{"compound": "SrMnGe3", "space_group": "P63/mmc", "method": "r²SCAN", "absorption cross section per particle volume (C_abs/V) for a small sphere immersed in water, 400 to 700 nm [μm²/μm³]": 12, "absorption cross section per particle volume (C_abs/V) for a small sphere immersed in water, 700 to 1350 nm [μm²/μm³]": 3.6}
{"compound": "Ag12ZnAl3", "space_group": "P4/mmm", "method": "r²SCAN", "average interband ε₂ between 800 and 2500 nm": 21}
{"compound": "trigonal PtZnSbO6", "space_group": "P-31c", "method": "r²SCAN", "ρλ along the worst axis [×10⁻¹⁶ Ω m²]": 47.5, "spin polarization P of the electric current [%]": -98}
{"compound": "tetragonal Ir5Mg3Si2", "space_group": "P4/mbm", "method": "r²SCAN", "DOS at the Fermi level [per eV per atom]": 0.29}
{"compound": "triclinic VMnCa2O6", "space_group": "P-1", "method": "r2SCAN+U", "Mn 3d electron count per atom (filled states)": 4.9, "occupied Mn 3d band centre relative to E_F [eV]": -4.22, "V 3d electron count per atom (filled states)": 2.8, "occupied V 3d band centre relative to E_F [eV]": -4.98, "O 2p electron count per atom (filled states)": 5.1, "occupied O 2p band centre relative to E_F [eV]": -3.62}
{"compound": "orthorhombic Bi3Ti13", "space_group": "Amm2", "method": "r²SCAN", "cell volume per atom [Å³/atom]": 18.9}
{"compound": "SrCaFeO4", "space_group": "I4mm", "method": "r2SCAN+U", "ρλ along the worst axis [×10⁻¹⁶ Ω m²]": 380, "spin polarization P of the electric current [%]": 100}
{"compound": "CaSc3Au4", "space_group": "R-3m", "method": "r²SCAN", "Ca 3d projected DOS at the Fermi level (states/eV per Ca atom)": 0.39, "Sc 3d projected DOS at the Fermi level (states/eV per Sc atom)": 0.72, "Au 5d projected DOS at the Fermi level (states/eV per Au atom)": 0.077}
{"compound": "triclinic AgTeO4", "space_group": "P-1", "method": "r²SCAN", "formation energy [eV atom⁻¹]": -0.65}
{"compound": "triclinic Ni3Mn2WP6O24", "space_group": "P1", "method": "r2SCAN+U", "electron effective mass m_n* (density of states) [mₑ]": 3.3, "effective conduction band density of states (300 K) [cm^-3]": 1.5e+20, "energy distance to the next-lowest conduction band with the same spin orientation [eV]": 0.24, "energy separation to the opposite-spin conduction band minimum [eV]": 2.18, "effective mass of holes [mₑ]": 4.3, "m*_DOS,h [mₑ]": 3.8}
{"compound": "monoclinic CuPtY2", "space_group": "P2_1/m", "method": "r²SCAN", "DOS at the Fermi level [per eV per atom]": 0.58}
{"compound": "monoclinic ZnMg3La", "space_group": "P2_1/m", "method": "r²SCAN", "ρλ along the worst axis [×10⁻¹⁶ Ω m²]": 28.5}